| Compound | Symmetry | Case | Method | Volume [Å³ per atom] |
|---|---|---|---|---|
| ordered W0.5Mo0.5O3 | #85 | +2.4% biaxial strain in the (001) plane | PET-MAD-S 1.6 (machine-learned potential) | 14.1 |